r2SCAN+U predicts that MoBO3 [P63/m] has a density of 4.39 g/cm³ and an energy above competing phases of 139 meV/atom. r²SCAN gives the Gd3ZnO(110) surface [Pm-3m, cubic] a surface energy of 1.07 J/m². r²SCAN predicts that La4SbO3SeF [P2] has a bulk modulus of 77 GPa. r2SCANh gives Ge3Te2Se [P3m1, trigonal] an energy of formation of -0.05 eV per atom.